At the r2SCAN-D4/SMD//B3LYP-D4 level, the aqueous oxidation of the Si-Si bond of SiH2(SiH3)-SiH3 (a cluster model of silicon) by H2O2 with H3O⁺ (3 further explicit waters, etchant at 1 mol/L, its parts already together, one-step oxidation) (remark: this method missed its lab check; another saddle is lower in this method) shows an effective activation Gibbs energy at 25 °C (maximum rise above the lowest preceding minimum, reactants included) of 95.9 kJ/mol and a log₁₀(k_TST/s⁻¹) per bond (25 °C, [preassociated etchant] = 1 M) of -4.0.